DFT-HSE06 gives the (201) facet of β-Zr₂O(PO₄)₂ (top layer O (out of ZrO), then 2 O, OP, Zr (out of ZrO) and O, from the bulk band edges) an ionization energy of 9.42 eV.